With DFT (r2SCAN), we obtain for MoCo2Ru (P4/mmm, no. 123) a stiffness matrix element C11 of 325 GPa, a stiffness matrix element C12 of 159 GPa, a stiffness matrix element C13 of 161 GPa, a stiffness matrix element C33 of 376 GPa, a stiffness matrix element C44 of 190 GPa and a stiffness matrix element C66 of 136 GPa. With r2SCAN+rVV10, we obtain for WMo3Se4S4 (P-6m2, no. 187) an electron occupation of the 3p subshell per sulfur atom of 4.3 and an occupied S 3p band centre relative to the VBM of -4.10 eV. Calculations on RuIrSi2 (Cm, no. 8) with DFT (r2SCAN) yield an unscreened free-carrier plasma energy ħω_p of 4.01 eV, a lowest of the three principal unscreened plasma energies of 2.82 eV, a lowest plasmon energy of 23.85 eV, a solar-weighted absorptance of an optically thick sample of 53 %, a visible light transmittance of a 10 nm film of 29 % and a width of the photon-energy range with hyperbolic dispersion of 0.00 eV. Calculations on RhCuGa2 (Cmme, no. 67) with DFT (r2SCAN) yield a formation energy of -0.47 eV/atom.